DFT results

HISS gives a carbon–vacancy defect pair (C_O–V_O) in β-Ga₂O₃ in No. 12 (O sites: CN = 4 to Ga, d_avg = 2.01 Å, and CN = 3 to Ga, d_avg = 1.87 Å, M = 0 μB (q = +2), 1 μB (q = +1), metastable at q = +1) (remark: one charge is never the lowest (negative U); one vibration describes it poorly; from an extrapolated curve; such values missed their lab check) a Huang Rhys factor (charge +1, from the geometry of charge +2) of 69.